Computed values

At the DD-PBE0 on HSE06 geometries level, a S-on-O substitution (S_O) in m-HfO₂ (charge -1, spin 1/2, on the O site with 3 Hf at a mean 2.08 Å, about C1 symmetry, nucleus: Hf with 7 O at 2.05 to 2.24 Å, 3.49 Å from the atom with the most spin) (remark: hardly checked against measurements for such a metal; the orbital term is left out, and may be large; the isotropic part lacks core polarization) shows an isotropic ¹⁷⁷Hf hyperfine coupling a of 7.02 MHz and an axial ¹⁷⁷Hf hyperfine coupling b (A∥ = a + 2b) of -0.35 MHz.